{"formula": "ScCdInO4", "sg": "R3m", "case": "neutral Sc-on-Cd antisite, 49-atom cell", "xc": "r2SCAN", "avg. 1NN radial relaxation around the defect (+ outward, − inward) [angstrom]": -0.169, "largest host-atom relaxation distance [angstrom]": 0.239}
{"formula": "ordered HgSe0.5Te0.5", "sg": "P3m1, No. 156", "case": "neutral Se on the Hg site (next to 1 Se and 3 Te), 36-atom cell", "xc": "PBEsol", "avg. 1NN radial relaxation around the defect (+ outward, − inward) [angstrom]": 0.070, "largest host-atom relaxation distance [angstrom]": 0.223}